Relaxed structures from a DFT study of SiH3SiHSiH3 adsorbed on Si-terminated TaSi2(10-12) precovered with 6.5 I per nm²

They can include metastable forms and reference structures, such as a clean host or a free molecule. Learned potentials proposed many of the starting structures, and made any amorphous part.

A slab (H7I10Si63Ta27), relaxed in rev-vdW-DF2 with the first 45 atoms held:
107
Lattice="14.3049 0 0 -4.6427 10.6756 0 0 0 25" pbc="T T F"
Si 10.787 1.638 6
Si 6.519 2.264 6.038
Si -0.298 5.197 6
Si 9.74 5.822 6.038
Si 2.923 8.755 6
Si -1.344 9.381 6.038
Si 13.721 0.529 6.488
Si 2.636 4.087 6.488
Si 5.857 7.646 6.488
Ta 8.317 0.564 6.88
Si 4.068 1.101 6.86
Ta 11.538 4.123 6.88
Si 7.289 4.66 6.86
Ta 0.454 7.681 6.88
Si 10.509 8.218 6.86
Ta 0.257 3.004 7.31
Ta 3.478 6.563 7.31
Ta 6.698 10.121 7.31
Ta 1.67 0.107 7.74
Ta 4.891 3.665 7.74
Ta 8.112 7.224 7.74
Si 9.069 3.049 7.759
Si -2.015 6.607 7.759
Si 1.205 10.166 7.759
Si 12.182 1.921 8.132
Si 1.098 5.48 8.132
Si 4.319 9.038 8.132
Si 6.761 2.045 8.581
Si 2.493 2.671 8.62
Si 9.981 5.604 8.581
Si 5.714 6.229 8.62
Si -1.103 9.162 8.581
Si 8.935 9.788 8.62
Si 9.695 0.936 9.069
Si -1.389 4.494 9.069
Si 1.831 8.053 9.069
Si 0.042 1.508 9.442
Si 3.263 5.067 9.442
Si 6.483 8.625 9.442
Ta 4.291 0.971 9.461
Ta 7.512 4.53 9.461
Ta 10.733 8.088 9.461
Ta 10.536 3.411 9.891
Ta -0.548 6.97 9.891
Ta 2.672 10.528 9.891
Ta 11.959 0.516 10.34
Si 5.068 3.467 10.32
Ta 0.858 4.087 10.298
Si 8.235 7.021 10.321
Ta 4.074 7.635 10.276
Si -2.806 10.581 10.304
Si 8.166 2.301 10.675
Si 11.405 5.86 10.692
Si 0.323 9.447 10.693
Si 2.71 2.449 11.108
Si 12.785 3.104 11.167
Si 1.686 6.663 11.151
Si 9.097 9.537 11.245
Si 4.932 10.229 11.209
Si 5.88 6.011 11.27
Si 5.712 1.35 11.717
Si 8.922 4.939 11.658
Si -2.164 8.479 11.657
Ta 3.442 4.977 11.977
Ta 6.654 8.486 12.032
Ta 0.375 1.472 12.074
Si 10.286 1.947 12.144
Si -0.697 5.504 12.15
Si 2.488 9.031 12.177
Ta 3.336 0.25 12.373
Ta 6.587 3.793 12.416
Ta 9.776 7.326 12.369
Ta 7.94 0.918 12.861
Si 12.334 0.965 12.928
Si 1.065 4.017 12.907
Ta 11.178 4.47 12.906
Si 4.293 7.286 12.886
Ta 0.088 8.059 12.884
Si 4.158 2.738 13.052
Si -3.693 9.833 13.128
Si 7.425 6.268 13.312
Si -2.26 6.838 13.546
Si 8.872 3.306 13.596
Si 1.8 6.264 13.717
Si 4.499 9.466 13.733
Si 0.983 10.448 13.765
Si -1.089 3.076 13.852
H 9.3 7.318 14.249
I 2.094 1.48 14.643
I 7.272 9.778 14.614
H 0.531 8.274 14.68
Si 10.487 8.291 14.834
I 5.424 3.671 15.078
Si -1.152 8.189 15.2
I 8.724 1.745 15.634
H -1.657 9.523 15.611
I 11.013 4.986 15.74
I 7.324 6.392 15.955
I 1.829 5.492 16.149
I 4.003 8.69 16.12
I -0.879 2.279 16.324
I 5.325 0.145 16.379
H -0.935 7.328 16.395
Si 10.027 8.67 17.119
H 8.668 9.242 17.332
H -3.248 9.678 17.521
H 10.213 7.418 17.902

A slab (H7I10Si63Ta27), relaxed in rev-vdW-DF2 with the first 45 atoms held:
107
Lattice="14.3049 0 0 -4.6427 10.6756 0 0 0 25" pbc="T T F"
Si 10.787 1.638 6
Si 6.519 2.264 6.038
Si -0.298 5.197 6
Si 9.74 5.822 6.038
Si 2.923 8.755 6
Si -1.344 9.381 6.038
Si 13.721 0.529 6.488
Si 2.636 4.087 6.488
Si 5.857 7.646 6.488
Ta 8.317 0.564 6.88
Si 4.068 1.101 6.86
Ta 11.538 4.123 6.88
Si 7.289 4.66 6.86
Ta 0.454 7.681 6.88
Si 10.509 8.218 6.86
Ta 0.257 3.004 7.31
Ta 3.478 6.563 7.31
Ta 6.698 10.121 7.31
Ta 1.67 0.107 7.74
Ta 4.891 3.665 7.74
Ta 8.112 7.224 7.74
Si 9.069 3.049 7.759
Si -2.015 6.607 7.759
Si 1.205 10.166 7.759
Si 12.182 1.921 8.132
Si 1.098 5.48 8.132
Si 4.319 9.038 8.132
Si 6.761 2.045 8.581
Si 2.493 2.671 8.62
Si 9.981 5.604 8.581
Si 5.714 6.229 8.62
Si -1.103 9.162 8.581
Si 8.935 9.788 8.62
Si 9.695 0.936 9.069
Si -1.389 4.494 9.069
Si 1.831 8.053 9.069
Si 0.042 1.508 9.442
Si 3.263 5.067 9.442
Si 6.483 8.625 9.442
Ta 4.291 0.971 9.461
Ta 7.512 4.53 9.461
Ta 10.733 8.088 9.461
Ta 10.536 3.411 9.891
Ta -0.548 6.97 9.891
Ta 2.672 10.528 9.891
Ta 11.957 0.517 10.338
Si 5.064 3.477 10.305
Ta 0.858 4.089 10.302
Si 8.235 7.023 10.32
Ta 4.074 7.644 10.281
Si -2.815 10.572 10.299
Si 8.179 2.297 10.672
Si 11.406 5.863 10.692
Si 0.326 9.433 10.684
Si 2.67 2.44 11.095
Si 1.702 6.642 11.148
Si 12.781 3.106 11.169
Si 9.092 9.536 11.238
Si 4.926 10.229 11.217
Si 5.902 6.033 11.255
Si 8.93 4.942 11.642
Si 5.772 1.307 11.656
Si -2.168 8.473 11.651
Ta 6.658 8.491 12.028
Ta 0.36 1.463 12.073
Ta 3.474 4.985 12.089
Si 10.284 1.958 12.159
Si -0.691 5.506 12.159
Si 2.485 9.034 12.178
Ta 3.326 0.231 12.358
Ta 6.577 3.799 12.373
Ta 9.776 7.328 12.369
Ta 7.944 0.933 12.874
Si 12.326 0.95 12.926
Si 4.193 2.615 12.904
Si 1.064 4.004 12.918
Ta 11.172 4.477 12.904
Si 4.27 7.376 12.863
Ta 0.078 8.071 12.892
Si -3.703 9.828 13.119
Si 7.446 6.264 13.288
Si -2.26 6.837 13.543
Si 8.848 3.334 13.591
Si 1.76 6.285 13.736
Si 0.972 10.481 13.741
Si -1.096 3.075 13.84
Si 4.457 9.492 13.811
H 9.306 7.317 14.252
I 2.06 1.478 14.612
I 7.244 9.771 14.621
I 4.925 4.247 14.736
H 0.502 8.351 14.691
Si 10.481 8.307 14.837
Si -1.19 8.227 15.199
I 8.682 1.841 15.659
I 11.065 5.015 15.741
H -1.584 9.586 15.659
I 7.354 6.316 15.955
I 1.704 5.548 16.195
I 3.962 8.76 16.209
I 5.254 0.479 16.259
I -0.887 2.269 16.314
H -0.965 7.353 16.383
Si 10.007 8.689 17.12
H 8.63 9.211 17.34
H -3.3 9.731 17.514
H 10.239 7.445 17.904

A slab (I10Si60Ta27), relaxed in rev-vdW-DF2 with the first 45 atoms held:
97
Lattice="14.3049 0 0 -4.6427 10.6756 0 0 0 25" pbc="T T F"
Si 10.787 1.638 6
Si 6.519 2.264 6.038
Si -0.298 5.197 6
Si 9.74 5.822 6.038
Si 2.923 8.755 6
Si -1.344 9.381 6.038
Si 13.721 0.529 6.488
Si 2.636 4.087 6.488
Si 5.857 7.646 6.488
Ta 8.317 0.564 6.88
Si 4.068 1.101 6.86
Ta 11.538 4.123 6.88
Si 7.289 4.66 6.86
Ta 0.454 7.681 6.88
Si 10.509 8.218 6.86
Ta 0.257 3.004 7.31
Ta 3.478 6.563 7.31
Ta 6.698 10.121 7.31
Ta 1.67 0.107 7.74
Ta 4.891 3.665 7.74
Ta 8.112 7.224 7.74
Si 9.069 3.049 7.759
Si -2.015 6.607 7.759
Si 1.205 10.166 7.759
Si 12.182 1.921 8.132
Si 1.098 5.48 8.132
Si 4.319 9.038 8.132
Si 6.761 2.045 8.581
Si 2.493 2.671 8.62
Si 9.981 5.604 8.581
Si 5.714 6.229 8.62
Si -1.103 9.162 8.581
Si 8.935 9.788 8.62
Si 9.695 0.936 9.069
Si -1.389 4.494 9.069
Si 1.831 8.053 9.069
Si 0.042 1.508 9.442
Si 3.263 5.067 9.442
Si 6.483 8.625 9.442
Ta 4.291 0.971 9.461
Ta 7.512 4.53 9.461
Ta 10.733 8.088 9.461
Ta 10.536 3.411 9.891
Ta -0.548 6.97 9.891
Ta 2.672 10.528 9.891
Ta 11.95 0.517 10.33
Si 5.069 3.473 10.326
Ta 0.855 4.096 10.307
Si 8.25 7.03 10.309
Ta 4.076 7.638 10.288
Si -2.808 10.588 10.309
Si 8.177 2.304 10.698
Si 11.421 5.852 10.68
Si 0.336 9.429 10.694
Si 2.702 2.456 11.122
Si 12.783 3.109 11.171
Si 1.677 6.681 11.179
Si 9.112 9.58 11.242
Si 4.926 10.238 11.215
Si 5.882 6.011 11.267
Si -2.106 8.513 11.594
Si 5.732 1.382 11.671
Si 8.931 4.941 11.654
Ta 3.443 4.982 11.981
Ta 6.684 8.499 12.042
Ta 0.366 1.464 12.071
Si 10.31 1.968 12.185
Si -0.732 5.571 12.198
Si 2.501 9.026 12.22
Ta 9.831 7.342 12.288
Ta 3.348 0.265 12.368
Ta 6.603 3.796 12.421
Si 12.338 0.849 12.906
Ta 7.958 0.928 12.908
Si 1.024 4.032 12.92
Ta 11.177 4.543 12.901
Si 4.34 7.245 12.923
Ta 0.09 8.085 12.898
Si 4.179 2.758 13.072
Si -3.631 9.658 13.133
Si 7.481 6.263 13.258
Si -2.223 6.983 13.611
Si 8.92 3.354 13.673
Si 4.585 9.465 13.71
Si 1.002 10.464 13.655
Si -1.157 3.034 13.811
Si 1.796 6.246 13.762
I 1.996 1.375 14.64
I 7.47 9.675 14.628
I 5.51 3.405 15.175
I 8.8 1.676 15.679
I 11.624 5.537 15.703
I 0.23 8.994 15.723
I 7.778 6.271 15.806
I 4.201 8.612 16.119
I 1.93 5.413 16.18
I 13.26 2.292 16.299
